First-principles data

O vacancy near the interface of SiO2 on relaxed Si0.25Ge0.75(001), 0.1 Å into the Si0.25Ge0.75 from interface 1, total charge 0, reaction: Si-Si + H2 → Si-H + H-Si by RPBE + transition-state theory with a kT/h prefactor (remark: one path at one site in one model; not checked against measurements) => log10 of the reverse-reaction rate per second with zero-point vibrational energy correction, 125 °C -5.1, log10 of the reverse-reaction rate per second with zero-point vibrational energy correction, 400 °C 2.5
Si dangling bond (three Si back-bonds) near the interface of SiO$_{2}$ on Si$_{0.75}$Ge$_{0.25}$(001) coherently strained to Si, 0.8 Å into the Si0.75Ge0.25 from interface 2, total charge 0, reaction: Si• + H2 → Si-H + H by r2SCAN+rVV10 + transition-state theory with a kT/h prefactor (remark: one path at one site in one model; the released atom ends up bonded, not free; an end point may not be fully relaxed; the path dips below its end; the same calculation in HSE06 missed its lab check) => log10 of the reverse-reaction rate per second with zero-point vibrational energy correction, 125 °C 3.6, log10 of the reverse-reaction rate per second with zero-point vibrational energy correction, 400 °C 7.6
V_O near the interface of an amorphous Al$_{2}$O$_{3}$ layer on bixbyite In$_{2}$O$_{3}$(001), 7.2 Å into the bixbyite In2O3 from interface 2, total charge 0, reaction: the O vacancy + H2 → 2 H on its cations by r2SCAN+rVV10 + transition-state theory with a kT/h prefactor (remark: one path at one site in one model; an end point may not be fully relaxed; not checked against measurements) => log10 of the reverse-reaction rate per second with zero-point vibrational energy correction, 125 °C -2.0, log10 of the reverse-reaction rate per second with zero-point vibrational energy correction, 400 °C 4.3
Si dangling bond back-bonded to two Si and one O near the interface of the HfO$_{2}$/SiO$_{2}$/Si(001) stack, 0.6 Å into the Si from interface 1, the upper (001) face of Si against SiO2, total charge +1, reaction: Si-H + H on an anion → bare Si + H2 by r2SCAN + transition-state theory with a kT/h prefactor (remark: one path at one site in one model; the same calculation in HSE06 missed its lab check) => log10 of the reverse-reaction rate per second with zero-point vibrational energy correction, 125 °C 9.2, log10 of the reverse-reaction rate per second with zero-point vibrational energy correction, 400 °C 10.9